Within HSE06, substitutional nitrogen on the oxygen site (N_O) (5-fold site) in Na2BaMgP2O8 in P-3 (site fraction 1/24) is found to have a calculated width of the largest electronic gap close to E_F of 3.740 eV, a calculated electronic gap between occupied and empty levels of 1.913 eV, a net spin magnetization integrated over the cell of 1 Bohr magnetons and a maximum site-projected spin moment of 0.552 Bohr magnetons.

Within optB88-vdW, Cd3Hg2ZnTe6 in P1 is found to have a calculated width of the largest electronic gap close to E_F of 0.294 eV and a calculated electronic gap between occupied and empty levels of 0.294 eV.